First-principles data

When chalcopyrite cadmium germanium arsenide (under uniaxial strain of -3% in the [110] direction) is calculated with DFT-r2SCAN, the lattice constant a is 5.894 Å, the lattice constant c is 11.49 Å, the density is 5.575 g/cm³, the mean distance to the nearest neighbour is 2.479 Å, the shortest distance from As to its first shell of neighbours is 2.432 Å and the longest distance from As to its first shell of neighbours is 2.639 Å. Experiment gives unstrained CdGeAs2 (chalcopyrite, I-42d) a = 5.94 Å and a density of 5.6 g/cm³ (298 K, crystalline).
We ran DFT-r2SCAN on LaAg2Al2 (space group I4/mmm) (at 6 GPa) and found that its lattice constant a is 4.427 Å, its lattice constant c is 10.29 Å, its density is 6.730 g/cm³, its mean distance to the nearest neighbour is 2.706 Å, its shortest distance from Al to its first shell of neighbours is 2.502 Å and its longest distance from Al to its first shell of neighbours is 2.578 Å.
When AlTi4Sb (space group P-1) is calculated with DFT-r2SCAN, the lattice constant a is 3.711 Å, the lattice constant b is 5.112 Å, the lattice constant c is 6.207 Å, the density is 5.436 g/cm³, the mean distance to the nearest neighbour is 2.821 Å and the mean distance from Sb to its 12 nearest neighbours is 2.940 Å.
When NbBiBa2O6 (space group R-3) (biaxially strained by +1% in the (0001) plane) is calculated with DFT-r2SCAN, the lattice constant a is 6.156 Å, the lattice constant c is 14.57 Å, the density is 7.005 g/cm³, the mean distance to the nearest neighbour is 2.188 Å, the shortest distance from O to its first shell of neighbours is 2.003 Å and the longest distance from O to its first shell of neighbours is 2.003 Å.